Simulation summary

At the r²SCAN with HSE06 band edges level, Nb on Hf's site in Hf3SnO8 [P2] (site 1a at 0 0 0, in the growth that favours it most) (remark: further charges may be stable) shows a formation energy with the Fermi level at midgap of -0.65 eV.
According to r2SCAN meta-GGA, Li4AuTl3 [P4/mmm] has an electric field gradient Vzz at Au of -5.95 ×10²¹ V/m², an asymmetry parameter of the electric field gradient at Au of 0.00, a magnitude of CQ(Au) of 78.7 MHz and an Au NQR frequency ν_NQR (highest line) of 39.3 MHz.
According to r2SCAN meta-GGA, Ba2InGa4Ge3 [P-4m2] has a universal anisotropy index A^U of 2.3.
At the r²SCAN with spin–orbit coupling level, LaNi2Pt3 [P6/mmm] shows a MAE per unit volume of -1.34 MJ/m³ and a magnetic anisotropy energy (MAE) of -0.42 meV per magnetic atom.
According to r²SCAN+rVV10, NbTeSe2 [P2/m] has a visible light transmittance of a 10 nm film of 51 %.
At the r²SCAN with spin–orbit coupling level, rhombohedral Sc2CrHfS6 [No. 146] shows an orbital moment μL of Cr for spins parallel to [0.79 1 −0.03] of -0.012 Bohr magnetons.
At the r2SCAN meta-GGA level, orthorhombic CaAuGa3 [No. 63] shows a magnitude of CQ(Au) of 182 MHz and an Au NQR frequency ν_NQR (highest line) of 92.8 MHz.
According to HSE06 hybrid DFT, a Se-on-B antisite in tetragonal Cu2InBSe4 [No. 82] has a trap level Et − Ev (1+/0) of 0.39 eV, a trap depth Ec − Et (1+/0) of 1.32 eV, a trap level Et − Ev (2−/3−) of 1.30 eV and a trap depth Ec − Et (2−/3−) of 0.42 eV.
According to r2SCAN meta-GGA, tetragonal NaSr2AmTi4O12 [No. 111] has a magnetic moment of 0.30 Bohr magnetons per atom.
At the HSE06 hybrid DFT level, interstitial Ag in amorphous HfSiO4 (mean over sites) (remark: this method failed its lab check; a learned potential made the glass; only 1 of 6 sites gave a value) shows an effective Hubbard U in charge state +2 of 1.36 eV.
According to r²SCAN with spin–orbit coupling, NbCoNi2 [Amm2] has a MAE per unit volume of 0.054 MJ/m³ and a magnetic anisotropy energy (MAE) of 0.016 meV per magnetic atom.
At the HSE06 hybrid DFT level, CaVSb2O8 [Cmmm] shows a calculated bandgap of 2.18 eV.